Simulation summary

According to harmonic transition-state theory on r2SCAN+rVV10//rev-vdW-DF2, the reaction MoO2(acac)2* + O* → MoO2(acac)* + CH3C(O)2CHC(CH3)O* on Mo(110) (acac: acetylacetonate) (remark: the same calculation in rev-vdW-DF2 missed its lab check on barriers; the saddle has no imaginary mode on a rigid slab) has a lg(kf/s⁻¹) at 200 °C, site-normalised, unit coverages of -5.8, a lg(kf/s⁻¹) at 300 °C, site-normalised, unit coverages of -2.6, a lg(kf/s⁻¹) at 400 °C, site-normalised, unit coverages of -0.4 and a log10 of the site-normalized backward rate constant in s⁻¹ at unit coverages, 300 °C of -4.2. According to harmonic transition-state theory on r2SCAN+rVV10//rev-vdW-DF2, the reaction Ru(hfac)2(CO)2* + H* → Ru(hfac)(CO)2* + Hhfac* on Ru(0001) (Hhfac: hexafluoroacetylacetone (enol), hfac: hexafluoroacetylacetonate) (remark: the same calculation in rev-vdW-DF2 missed its lab check on barriers; only an estimate, as no saddle converged) has a lg(kf/s⁻¹) at 200 °C, site-normalised, unit coverages of -6.6, a lg(kf/s⁻¹) at 300 °C, site-normalised, unit coverages of -2.7, a lg(kf/s⁻¹) at 400 °C, site-normalised, unit coverages of 0.1 and a log10 of the site-normalized backward rate constant in s⁻¹ at unit coverages, 300 °C of -13.0. At the harmonic transition-state theory on r2SCAN+rVV10//rev-vdW-DF2 level, the reaction Ta(HN(CH3)2)(N(CH3)2)4N* → Ta(N(CH3)2)4N* + HN(CH3)2* on N-terminated ε-TaN(10-11) (remark: the same calculation in rev-vdW-DF2 missed its lab check on barriers) shows a log10 k_fwd (s⁻¹) at 200 °C of 10.2, a log10 k_fwd (s⁻¹) at 300 °C of 10.5, a log10 k_fwd (s⁻¹) at 400 °C of 10.7 and a log10 of the site-normalized backward rate constant in s⁻¹ at unit coverages, 300 °C of -16.4. At the harmonic transition-state theory on r2SCAN+rVV10//rev-vdW-DF2 level, the reaction CH2N* → CH2* + N* on N/Ti-terminated TiN(100) (remark: the same calculation in rev-vdW-DF2 missed its lab check on barriers; a much lower path may exist) shows a log10 k_fwd (s⁻¹) at 200 °C of -16.9, a log10 k_fwd (s⁻¹) at 300 °C of -11.8, a log10 k_fwd (s⁻¹) at 400 °C of -8.3 and a log10 of the site-normalized backward rate constant in s⁻¹ at unit coverages, 300 °C of 6.6. At the harmonic transition-state theory on r2SCAN+rVV10//rev-vdW-DF2 level, the reaction Ir(EtCp)(cod)* → Ir(cyclo[CCH2CH2CHCHCH2CH2CH])(EtCp)* + H* on Ir(111) precovered with 5.6 NH per nm² (1.61 nm² cell, cod: 1,5-cyclooctadiene) (remark: the same calculation in rev-vdW-DF2 missed its lab check on clean surfaces' barriers; the layer has a lower arrangement that the search missed; the layer rearranges into a higher form than its reference, and a lower one may exist; the search may have missed a lower arrangement of the layer; may be too fast, as any rise to the separated fragments isn't counted) shows a log10 k_fwd (s⁻¹) at 200 °C of 2.3, a log10 k_fwd (s⁻¹) at 300 °C of 4.2 and a log10 k_fwd (s⁻¹) at 400 °C of 5.6. According to harmonic transition-state theory on RPBE//rev-vdW-DF2, the reaction SiCl3F* → SiCl2F* + Cl* on Si-terminated C49-TiSi2(021) (axes a < c < b) (remark: the saddle is mainly another motion than the bond's breaking; the reactant is unbound in this method, so this means little) has a log10 k_fwd (s⁻¹) at 200 °C of 2.9, a log10 k_fwd (s⁻¹) at 300 °C of 4.5 and a log10 k_fwd (s⁻¹) at 400 °C of 5.7. At the harmonic transition-state theory on r2SCAN+rVV10//rev-vdW-DF2 level, the reaction tmeda* + O* → CH3N(CH3)CH2CHN(CH3)CH3* + OH* on Co(0001) (tmeda: tetramethylethylenediamine) (remark: the same calculation in rev-vdW-DF2 missed its lab check on barriers; a lower path, on which other bonds change too, may exist) shows a lg(kf/s⁻¹) at 200 °C, site-normalised, unit coverages of 0.1, a lg(kf/s⁻¹) at 300 °C, site-normalised, unit coverages of 2.3, a lg(kf/s⁻¹) at 400 °C, site-normalised, unit coverages of 3.8 and a log10 of the site-normalized backward rate constant in s⁻¹ at unit coverages, 300 °C of 0.2. At the harmonic transition-state theory on RPBE//rev-vdW-DF2 level, RhO(acac)* → RhO* + acac* on Rh(211) (acac: acetylacetonate) shows a log10 k_fwd (s⁻¹) at 200 °C of 8.6, a log10 k_fwd (s⁻¹) at 300 °C of 9.1, a log10 k_fwd (s⁻¹) at 400 °C of 9.6 and a log10 of the site-normalized backward rate constant in s⁻¹ at unit coverages, 300 °C of 6.5. According to harmonic transition-state theory on r2SCAN+rVV10//rev-vdW-DF2, the reaction B2* → 2 B* on Al/Sc-terminated Al3Sc(111) (remark: the same calculation in rev-vdW-DF2 missed its lab check on barriers; the surface itself rearranges; an adsorbed atom has sunk below the surface; the saddle has no imaginary mode on a rigid slab) has a log10 k_fwd (s⁻¹) at 200 °C of -17.7, a log10 k_fwd (s⁻¹) at 300 °C of -12.3, a log10 k_fwd (s⁻¹) at 400 °C of -8.5 and a log10 of the site-normalized backward rate constant in s⁻¹ at unit coverages, 300 °C of -5.1. According to harmonic transition-state theory on RPBE//rev-vdW-DF2, the reaction CHOH* → HCO* + H* on Al-terminated Al3Ta(110) has a log10 k_fwd (s⁻¹) at 200 °C of 6.1, a log10 k_fwd (s⁻¹) at 300 °C of 7.3 and a log10 k_fwd (s⁻¹) at 400 °C of 8.2. At the harmonic transition-state theory on optB88-vdW//rev-vdW-DF2 level, the loss of one H atom from adsorbed CH3NH2 to the W(110) surface, leaving CH3NH* and H* (remark: the same calculation in rev-vdW-DF2 missed its lab check on barriers) shows a log10 k_fwd (s⁻¹) at 200 °C of 4.9, a log10 k_fwd (s⁻¹) at 300 °C of 6.2, a log10 k_fwd (s⁻¹) at 400 °C of 7.2, a log10 of the site-normalized backward rate constant in s⁻¹ at unit coverages, 300 °C of -1.5 and a log10 of the reactive uptake coefficient per gas-surface collision at T = 300 °C of 0.0. According to harmonic transition-state theory on RPBE//rev-vdW-DF2, the reaction Ni(CH2CHCH2)(Cp)* → Ni(Cp)* + CH2CHCH2* on Al/Ni-terminated NiAl(110) precovered with 2.1 CH2CHCH2 per nm² (0.94 nm² cell) (remark: DFT didn't follow the whole path; may be too fast, as any rise to the separated fragments isn't counted; the reactant is unbound in this method, so this means little) has a log10 k_fwd (s⁻¹) at 200 °C of -2.2, a log10 k_fwd (s⁻¹) at 300 °C of 0.5 and a log10 k_fwd (s⁻¹) at 400 °C of 2.4. According to harmonic transition-state theory on rev-vdW-DF2, SiClF2(ads) → SiClF(ads) + F(ads) on Si-terminated IrSi(011) (axes b < a < c) (remark: this method missed its lab check on barriers) has a log10 k_fwd (s⁻¹) at 200 °C of 9.6, a log10 k_fwd (s⁻¹) at 300 °C of 10.1, a log10 k_fwd (s⁻¹) at 400 °C of 10.5 and a log10 of the site-normalized backward rate constant in s⁻¹ at unit coverages, 300 °C of 6.1. According to harmonic transition-state theory on optB88-vdW//rev-vdW-DF2, the reaction RuCp2* → Ru(Cp)* + (Cp)* on Ru/Si-terminated CsCl-type RuSi(110) (remark: the same calculation in rev-vdW-DF2 missed its lab check on barriers; the saddle is mainly another motion than the bond's breaking) has a log10 k_fwd (s⁻¹) at 200 °C of -9.1, a log10 k_fwd (s⁻¹) at 300 °C of -5.2, a log10 k_fwd (s⁻¹) at 400 °C of -2.5, a log10 of the site-normalized backward rate constant in s⁻¹ at unit coverages, 300 °C of -11.7 and a log10 of the reactive uptake coefficient per gas-surface collision at T = 300 °C of -15.9. According to harmonic transition-state theory on RPBE//rev-vdW-DF2, the reaction Ni(PF3)4* → Ni(PF3)3* + PF3* on Ni-terminated δ-Ni2Si(100) (axes b < a < c) (remark: the barrier may be too low, as DFT didn't follow the whole path; no saddle, as the path falls straight to the products; a reactant or product has no intact minimum; the reactant is unbound in this method, so this means little) has a log10 k_fwd (s⁻¹) at 200 °C of 5.3, a log10 k_fwd (s⁻¹) at 300 °C of 6.4 and a log10 k_fwd (s⁻¹) at 400 °C of 7.1. At the harmonic transition-state theory on rev-vdW-DF2 level, *CH3CCHCCH2 → *CH2CCHCCH2 + *H on RuAl(100) (Al-terminated) (remark: this method missed its lab check on barriers) shows a log10 k_fwd (s⁻¹) at 200 °C of -0.8, a log10 k_fwd (s⁻¹) at 300 °C of 1.4, a log10 k_fwd (s⁻¹) at 400 °C of 3.0 and a log10 of the site-normalized backward rate constant in s⁻¹ at unit coverages, 300 °C of 6.2. According to harmonic transition-state theory on RPBE//rev-vdW-DF2, the reaction Al(CH3)2Cl* → Al(CH3)2* + Cl* on Al-terminated Al3Ti(110) (remark: an adsorbate has partly split; only an estimate, as no saddle converged) has a log10 k_fwd (s⁻¹) at 200 °C of 13.0, a log10 k_fwd (s⁻¹) at 300 °C of 13.0 and a log10 k_fwd (s⁻¹) at 400 °C of 12.9. According to harmonic transition-state theory on r2SCAN+rVV10//rev-vdW-DF2, the NiSi(111) surface reaction SiH2N(C(CH3)(NCH(CH3)2))(CH(CH3)2) → SiHN(C(CH3)(NCH(CH3)2))(CH(CH3)2) + H (Ni/Si termination, all species adsorbed) (remark: the same calculation in rev-vdW-DF2 missed its lab check on barriers; the surface itself rearranges) has a log10 k_fwd (s⁻¹) at 200 °C of 12.5, a log10 k_fwd (s⁻¹) at 300 °C of 12.4, a log10 k_fwd (s⁻¹) at 400 °C of 12.4 and a log10 of the site-normalized backward rate constant in s⁻¹ at unit coverages, 300 °C of 5.6. According to harmonic transition-state theory on rev-vdW-DF2, the reaction H2* + Cl* → HCl* + H* on Al-terminated γ-TiAl(110) (remark: this method missed its lab check on barriers; a lower path, on which other bonds change too, may exist) has a lg(kf/s⁻¹) at 200 °C, site-normalised, unit coverages of -4.6, a lg(kf/s⁻¹) at 300 °C, site-normalised, unit coverages of -1.9, a lg(kf/s⁻¹) at 400 °C, site-normalised, unit coverages of -0.1 and a log10 of the site-normalized backward rate constant in s⁻¹ at unit coverages, 300 °C of 5.0. At the harmonic transition-state theory on RPBE//rev-vdW-DF2 level, the surface reaction CHCHC_ads → CHC_ads + CH_ads on tetragonal MoSi2(112), Si termination (remark: a much lower path may exist) shows a log10 k_fwd (s⁻¹) at 200 °C of -14.2, a log10 k_fwd (s⁻¹) at 300 °C of -9.4 and a log10 k_fwd (s⁻¹) at 400 °C of -6.1. At the harmonic transition-state theory on rev-vdW-DF2 level, the formation of MoNF4* and H* from Mo(NH)F4* on the Mo/N-terminated β-Mo2N(001) slab (remark: this method missed its lab check on barriers) shows a log10 k_fwd (s⁻¹) at 200 °C of 0.7, a log10 k_fwd (s⁻¹) at 300 °C of 3.0, a log10 k_fwd (s⁻¹) at 400 °C of 4.6 and a log10 of the site-normalized backward rate constant in s⁻¹ at unit coverages, 300 °C of 2.8. According to harmonic transition-state theory on optB88-vdW//rev-vdW-DF2, the reaction Al(CH3CH(CH2)CH3)3* → Al(CH3CH(CH2)CH3)2* + CH3CH(CH2)CH3* on Al-terminated θ-CuAl2(001) precovered with 1.1 acac per nm² (1.83 nm² cell, acac: acetylacetonate) (remark: the same calculation in rev-vdW-DF2 missed its lab check on clean surfaces' barriers; the surface itself rearranges; the barrier may be too high, as the path starts above the reactants' lowest state; the layer rearranges into a higher form than its reference, and a lower one may exist; may be too fast, as any rise to the separated fragments isn't counted) has a log10 k_fwd (s⁻¹) at 200 °C of 5.6, a log10 k_fwd (s⁻¹) at 300 °C of 6.7 and a log10 k_fwd (s⁻¹) at 400 °C of 7.6. According to harmonic transition-state theory on optB88-vdW//rev-vdW-DF2, *CH2 → *CH + *H on Mo3Si(110) (Si-terminated) (remark: the same calculation in rev-vdW-DF2 missed its lab check on barriers) has a log10 k_fwd (s⁻¹) at 200 °C of 8.5, a log10 k_fwd (s⁻¹) at 300 °C of 9.3, a log10 k_fwd (s⁻¹) at 400 °C of 9.9 and a log10 of the site-normalized backward rate constant in s⁻¹ at unit coverages, 300 °C of 12.1. At the harmonic transition-state theory on r2SCAN+rVV10//rev-vdW-DF2 level, the reaction NH2* → NH* + H* on Cu(111) (remark: the same calculation in rev-vdW-DF2 missed its lab check on barriers) shows a log10 k_fwd (s⁻¹) at 200 °C of -0.2, a log10 k_fwd (s⁻¹) at 300 °C of 2.1, a log10 k_fwd (s⁻¹) at 400 °C of 3.7 and a log10 of the site-normalized backward rate constant in s⁻¹ at unit coverages, 300 °C of 3.8.